DFT results

Within DFT (r2SCAN), Y4COS2 in P2/m is found to have a formation energy from the elements of -2.1 eV atom⁻¹.
La7Y2 in P-31m, trigonal was studied in DFT (r2SCAN), where its formation energy from the elements equals 0.0 eV atom⁻¹.
Within DFT (r2SCAN), Gd2InO7Sb in Imma, orthorhombic is found to have a formation energy from the elements of -2.7 eV atom⁻¹.
Mg2Se6Tl2U in C2/m, monoclinic was studied in r2SCAN+rVV10, where its formation energy from the elements equals -1.0 eV atom⁻¹.
Ga4Mg2Y in C2/c, monoclinic was studied in DFT (r2SCAN), where its formation energy from the elements equals -0.4 eV atom⁻¹.
Cr2Na3PaS6 in C2/m, monoclinic was studied in DFT (r2SCAN), where its formation energy from the elements equals -1.4 eV atom⁻¹.
Within DFT (r2SCAN), Ba2La3Si7 in P-62m, hexagonal is found to have a formation energy from the elements of -0.7 eV atom⁻¹.
Within r2SCAN+U, Cr2FeO24P6V3 in P1, triclinic is found to have a formation energy from the elements of -2.4 eV atom⁻¹.
F8Ni2SrZn in Cmmm, orthorhombic was studied in r2SCAN+U, where its formation energy from the elements equals -2.8 eV atom⁻¹.
Within DFT (r2SCAN), La2Rh3IrSi4 in P-4m2 is found to have a formation energy from the elements of -1.1 eV atom⁻¹.
Within DFT (r2SCAN), Au3Nb2Pd4 in C2/m, monoclinic is found to have a formation energy from the elements of -0.3 eV atom⁻¹.
CaO6OsTi in C2, monoclinic was studied in DFT (r2SCAN), where its formation energy from the elements equals -2.4 eV atom⁻¹.